1. amorphous indium-zinc oxide (1:2 In:Zn), Zn atom (with a share of the trapped electrons; neighbours O at 1.99, 2.03 and 2.13 Å; nearest metal Zn at 2.67 Å; 1.44 Å from the defect) at an O vacancy (charge 0; the missing O was bonded to 4 Zn; nearest metals Zn at 1.4 Å, Zn at 1.6 Å, Zn at 1.7 Å, Zn at 2.3 Å and Zn at 3.1 Å): HSE06 on r2SCAN geometries (remark: such values missed their lab check; a learned potential made the glass; the sign means little, as η is near 1) ⁶⁷Zn NQCC (C_Q) 11.2 MHz, η (EFG) 0.92
2. amorphous indium-zinc oxide (1:5 In:Zn), Zn atom (bonded to 4 O; 3.87 Å from the defect) at interstitial H (charge -1; as a hydroxyl; nearest metals Zn at 2.4 Å, Zn at 2.4 Å, Zn at 2.4 Å, Zn at 2.6 Å and Zn at 2.7 Å): HSE06 on r2SCAN geometries (remark: such values missed their lab check; a learned potential made the glass; metals trap two of the electrons, and in HSE06 such forms are almost never as stable as charge +1; includes a lasting rearrangement of the glass) ⁶⁷Zn NQCC (C_Q) 21.2 MHz